Computed values

- C (Fd-3m), K migration by the interstitial mechanism, path: the lowest for long-range travel, charge +1: r2SCAN meta-GGA (remark: this method missed its lab check) lowest principal value of the saddle's elastic dipole less the ground state's orientation average (positive if it expands the crystal) -31.0 eV, middle principal value of the saddle's elastic dipole less the ground state's orientation average (positive if it expands the crystal) -26.6 eV, highest principal value of the saddle's elastic dipole less the ground state's orientation average (positive if it expands the crystal) 73.4 eV
- corundum (aluminium oxide), aluminum-site calcium (Ca$_\text{Al}$), spin-polarized, total moment 1 μB at charge state 0 and 0 μB at charge state -1: r2SCAN meta-GGA (remark: such energies were too low in their lab check) vertical emission energy if radiative (electron capture at charge 0) 5.80 eV, vertical photoionization energy (hole release from charge 0) 1.35 eV
- low-density a-InGaZnO$_{4}$ model with ρ = 5.24 g·cm⁻³, O atom (neighbours Zn at 1.92 Å (which has 4 O), Zn at 2.11 Å (5 O), In at 2.12 Å (6 O), In at 2.16 Å (6 O)), quenched, defect-free, sample ID 2, 1 eV broadening applied, energy calibrant: measured ZnO peak: r2SCAN with a full core hole (remark: not checked against measurements; a learned potential made the glass) peak cross-section of the O K-edge absorption (1st of 4 peaks) 1.11 Mb, peak cross-section of the O K-edge absorption (2nd of 4 peaks) 0.80 Mb, peak cross-section of the O K-edge absorption (3rd of 4 peaks) 0.58 Mb, peak cross-section of the O K-edge absorption (4th of 4 peaks) 0.38 Mb
- Co(0001) (clean surface), Si atom (bonded to 3 C and Cl) of intact adsorbed SiMe3Cl, at a coverage of 1.19/nm²: r2SCAN ΔSCF on r2SCAN+rVV10 geometries (remark: not checked against measurements; at best metastable, as a reacted form is lower) initial-state part of the Si 2p3/2 shift (relative to Si bonded to 3 C and Cl in gaseous SiMe3Cl, after adding the adsorbate-free surface's work function) 1.23 eV
- amorphous SiO2 with 4.1 OH per nm², reaction O-H* + RuO4 → O-RuO3(OH)* at a full inhibitor layer of butanoic acid (bound by nPrCOOH + OH* → C4H7O2* + H2O; 3.4 per nm²), less one molecule per cell,, 1.45 nm² cell, gas at 10 Pa: transition-state theory on HSE06-D3(BJ)//r2SCAN+rVV10 (remark: not checked against measurements; one patch of a glass that a learned potential made; the slab has a lower form; with estimated vibrations) log10 of the rate constant of the reaction from the adsorbed state in s⁻¹ (250 °C) -0.3
- gaseous MoCpMe(CO), name: carbonyl(cyclopentadienyl)(methyl)molybdenum: PBE0-D3(BJ)//ωB97X-D3(BJ) (remark: not checked against measurements) anion vertical detachment energy 1.48 eV
- magnesium difluoride (MgF$_{2}$) (No. 136), decohesion between adjacent (101) planes, rutile phase, fluorine termination on both faces, cut through a 1.00 Å interlayer gap: r2SCAN meta-GGA traction (at a rigid opening of 1.05 Å) 10.0 GPa, traction (at a rigid opening of 1.4 Å) 6.20 GPa, traction (at a rigid opening of 1.9 Å) 2.91 GPa, traction (at a rigid opening of 2.6 Å) 1.28 GPa, traction (at a rigid opening of 3.6 Å) 0.24 GPa
- Cl_O in amorphous In-Ga-Zn-O (In:Ga:Zn = 1:3:6), oxygen position formerly bound to gallium (1.82 Å) and zinc (1.87, 1.94 Å), electron chemical potential at the CBM, atomic references ½Cl$_{2}$ and ½O$_{2}$: HSE06 (relaxed in HSE06) (remark: a learned potential made the glass; not checked against measurements; one site in one model; the ion has left its site, so it's more like an interstitial near a neutral vacancy) formation energy (charge -1) 2.24 eV
- antiparallel bilayer of WSi2N4 on MoSi2N4 in AbBcBbA BaAcAaB stacking, sites labeled bottom to top, uppercase for anions and lowercase for cations, strained to the same lattice parameter: HSE06 on r2SCAN+rVV10 geometries (remark: not checked against measurements) valence band maximum relative to the vacuum above (at Γ) -5.561 eV, share of the valence band maximum on layer 1 from the bottom 3 %, share of the valence band maximum on layer 2 from the bottom 97 %, conduction band minimum relative to the vacuum above (at K) -3.501 eV, share of the conduction band minimum on layer 1 from the bottom 100 %, share of the conduction band minimum on layer 2 from the bottom 0.00 %
- wurtzite-structure GaN with 33.3% of its cation sites occupied by Sc, (0001) growth plane, +1% biaxial strain, disorder represented by a single quasi-random Ga$_{32}$Sc$_{16}$N$_{48}$ supercell: r2SCAN+rVV10 (remark: not checked against measurements) static permittivity perpendicular to c (at fixed strain) 10.86, static permittivity along c (at fixed strain) 13.91
- amorphous Si3N4 with 4.3 NH2 and 4.3 NH per nm², SiH4 adsorbed, 1.16 nm² cell: r2SCAN+rVV10 (remark: one patch of a glass that a learned potential made; the slab has a lower form) change in the cell's dipole moment on adsorption (positive if its positive end points outward) -0.13 e Å, zero-point correction to the adsorption energy 0.06 eV, harmonic entropy of adsorption (250 °C, 1 bar) -121 J/(mol K)
- chlorine-passivated silicon (001) 2×1 surface at −3.0% strain parallel to the surface, reaction GeH4(g) + Cl* → H* + GeH3Cl(g) (exchange with a surface group; the two bonds swap partners) at a surface Si atom, 2.22 nm² supercell: ωB97M-V//r2SCAN+rVV10 with a CCSD(T) cluster correction (remark: not checked against measurements; includes a rearrangement after desorption) desorption energy of the gaseous product -0.11 eV
- alpha-beryllium monoxide, hydrogen–boron defect pair (H$_\text{i}$–B$_\text{Be}$), charge -2, C1 symmetry, local vibrational mode: the 3rd highest of 3, a bend or wag of H across its bond to B: r2SCAN meta-GGA share of the mode's kinetic energy (on the defect's H) 0.80, share of the mode's kinetic energy (on the defect's B) 0.04, share of the mode's kinetic energy (on an O 1.57 Å from the defect's B) 0.04, share of the mode's kinetic energy (on an O 1.58 Å from the defect's B) 0.03, angle of the motion from the c axis (for the defect's H) 44 degrees
- rock-salt phase of GaN containing 4.17 at.% Be (cation basis) and 4.17 at.% O (anion basis), zero external stress, random alloy modelled by one Ga$_{46}$Be$_{2}$N$_{46}$O$_{2}$ SQS: DFT-LDA (remark: not checked against measurements) lattice constant a 4.179 Å
- the Σ43 (335)[1-10] symmetric tilt grain boundary in rock-salt ZrN: r2SCAN meta-GGA (remark: not checked against measurements) grain boundary energy 2.296 J/m², excess volume per area 0.41 Å
- indium monophosphide (InP), phosphorus-site chlorine (Cl$_\text{P}$), q = +2, without phonon-carrier scattering: PBEsol (partly with r2SCAN force constants) + T-matrix and Boltzmann transport (remark: the same calculation in r2SCAN missed its lab check on dopants that give free carriers; the defect's scattering is probably a little low) threshold defect concentration (lowering the lattice thermal conductivity at 300 K by 10%) 1.8e+18 cm⁻³, threshold defect concentration (lowering the lattice thermal conductivity at 300 K by 50%) 3.7e+19 cm⁻³